Calculated properties

DFT (PBEsol) gives a substrate-free layer, 2.2 nm thick, parallel to the (111) plane of cobalt in Fm-3m (11-layer slab) a relaxed interlayer spacing d_1,2 (layers numbered from the top) of 1.935 Å, a relaxed interlayer spacing d_2,3 (layers numbered from the top) of 2.035 Å and a relaxed interlayer spacing d_3,4 (layers numbered from the top) of 1.983 Å.

HSE06 on r2SCAN geometries gives an O atom (bonded to 3 Ga; 2.64 Å from the defect) at interstitial H (charge -1; as H on metal; nearest metals Ga at 1.5 Å, Ga at 3.0 Å, Ga at 3.1 Å, Ga at 3.1 Å and Ga at 3.2 Å) in Ga2O3 (amorphous) (remark: such values missed their lab check; a learned potential made the glass; usually not the lowest form at this charge) a ¹⁷O quadrupolar coupling constant C_Q of 6.53 MHz.

RPBE//rev-vdW-DF2 gives CH3CCC(CH3)O on Al-terminated RuAl(100) (remark: the same calculation in rev-vdW-DF2 missed its lab check on binding energies) a free energy of adsorption with harmonic vibrational contributions at 200 °C and 10 Pa of -0.42 eV, a free energy of adsorption with harmonic vibrational contributions at 300 °C and 10 Pa of -0.12 eV and a free energy of adsorption with harmonic vibrational contributions at 400 °C and 10 Pa of 0.18 eV.

DFT (r2SCAN) gives an O atom (neighbours Ga at 1.85 Å (which has 4 O), Ga at 1.86 Å (4 O), In at 2.19 Å (6 O)) in a-In–Ga–Zn–O with cation ratio In:Ga:Zn = 4:2:3 (defect-free, melt-quenched sample 5) (remark: not checked against measurements; a learned potential made the glass) an O 1s binding energy shift without final-state effects, relative to the O average in the defect-free film of -0.07 eV.